compound	symmetry	system	theory	remark	result
cubic gallium arsenide	-	As–Be complex (As_Ga–Be_Ga), q = +1	r2SCAN meta-GGA	such values missed their lab check, which had only other elements; one k-point can split like atoms by about 0.3 eV	initial-state Ga 2p core-level shift (CLS) in binding energy vs. pristine bulk, mean over 2 atoms 3.4 Å from the defect centre 0.27 eV; initial-state Ga 2p core-level shift (CLS) in binding energy vs. pristine bulk, mean over 2 atoms 4.4 Å from the defect centre 0.11 eV; initial-state Ga 2p core-level shift (CLS) in binding energy vs. pristine bulk, mean over 2 atoms 5.2 Å from the defect centre 0.05 eV; initial-state Ga 2p core-level shift (CLS) in binding energy vs. pristine bulk, mean over 2 atoms 5.3 Å from the defect centre 0.36 eV; initial-state Ga 2p core-level binding energy shift relative to the pristine crystal for an atom 5.9 Å from the defect center 0.10 eV; initial-state Ga 2p core-level binding energy shift relative to the pristine crystal for an atom 6.1 Å from the defect center 0.38 eV
beta-Ga2O3	C2/m	Ti on Ga's site next to interstitial O, charge +1, on the Ga site with 6 O at 1.94 to 2.07 Å and the O site with 3 Ga at 1.84 to 1.94 Å	r2SCAN meta-GGA	such values missed their lab check, which had only other elements	initial-state Ga 2p core-level binding energy shift relative to the pristine crystal for an atom 2.7 Å from the defect center 0.81 eV; initial-state Ga 2p core-level binding energy shift relative to the pristine crystal for an atom 2.8 Å from the defect center 0.36 eV; initial-state Ga 2p core-level shift (CLS) in binding energy vs. pristine bulk, mean over 2 atoms 3.0 Å from the defect centre 0.52 eV; initial-state Ga 2p core-level binding energy shift relative to the pristine crystal for an atom 3.9 Å from the defect center 0.30 eV